Simulation summary

Crystal	Case	Theory	Remark	Result
the gas-phase reaction CrF2 → CrF + F	-	a collision-limit estimate on CCSD(T)//PBE0-D3(BJ)	not checked against measurements; a large T1 diagnostic	log10 of an upper bound on the high-pressure rate constant in s⁻¹ at 200 °C -40.3; log10 of an upper bound on the high-pressure rate constant in s⁻¹ at 300 °C -30.5; log10 of an upper bound on the high-pressure rate constant in s⁻¹ at 400 °C -23.6
reaction Co(acac)* → Co* + acac* on Al/Co-terminated CoAl(110)	acac: acetylacetonate	rev-vdW-DF2	this method missed its lab check; the program warned about an electronic state; DFT didn't follow the whole path	activation energy from the adsorbed reactant 0.97 eV
Mo(CH3)F5 adsorbed on Mo(321)	-	optB88-vdW//rev-vdW-DF2	the same calculation in rev-vdW-DF2 missed its lab check; some starts fell apart, so it may be short-lived	energy of formation from Mo(s), CH4(g), HF(g) and H2(g) -4.57 eV
gas-phase ion-pair formation e⁻ + Hf(EtCp)(NMe2)3 → Hf(NMe2)3⁺ + EtCp⁻ + e⁻	-	r²SCAN-D4//ωB97X-D3(BJ)	not checked against measurements	thermochemical threshold Eth(0 K) 7.72 eV
In-Ga-Zn oxide (amorphous, 1:1:2 metal atomic ratio)	O atom (bonded to 2 In and 1 Ga; 3.40 Å from the defect) at an O vacancy (charge 0; the missing O was bonded to 2 In and 2 Zn; nearest metals Zn at 1.7 Å, In at 1.7 Å, In at 2.3 Å, Zn at 3.0 Å and Ga at 3.5 Å)	r2SCAN	such values missed their lab check; a learned potential made the glass; the structure isn't a minimum in HSE06	oxygen-17 quadrupolar coupling C_Q 3.31 MHz; quadrupolar asymmetry parameter ηQ 0.72
gas-phase reaction Hf(NiPr2)4 → Hf(NiPr2)3 + NiPr2	-	ωB97M(2)//PBE0-D3(BJ)	not checked against measurements; the functionals disagree widely	enthalpy of bond dissociation at 298 K 370.1 kJ/mol
amorphous Si3N4 surface with 4.3 NH2 nm⁻² and 4.3 NH nm⁻²	reaction N-H* + HfCl4 → N-HfCl3* + HCl at a full inhibitor layer of 1,2-ethanedithiol (bound by ethanedithiol + NH2* → C2H5S2* + NH3; 3.4 per nm²), less one molecule per cell,, lateral cell area 1.16 nm², under 10 Pa of gas	transition-state theory on rev-vdW-DF2//r²SCAN+rVV10	not checked against measurements; a lower path may exist; an unconfirmed saddle; its edge-sharing tetrahedra may be unusually reactive; one patch of a glass that a learned potential made; other bonds change too; the reference layer relaxed to a lower form; the slab has a lower form; with estimated vibrations	log10 of the net rate per site in s⁻¹ at 150 °C, ignoring competing reactions -7.2; log10 of the net rate per site in s⁻¹ at 250 °C, ignoring competing reactions -6.2; log10 of the net rate per site in s⁻¹ at 350 °C, ignoring competing reactions -5.5
splitting of CH2NCH2* into CH2N* and CH2* on the NiSi2(111) surface with silicon as the outermost layer	-	rev-vdW-DF2	this method missed its lab check	activation energy from the adsorbed reactant 1.48 eV